Sn2Ge8S2Te7Se (space group Pm)
functional: PET-OMat-S (machine-learned potential)
remark: doubtful
energy relative to the composition-weighted average of SnGe4SSe4 and SnGe4STe4 in their R3m forms: 3.711 meV/atom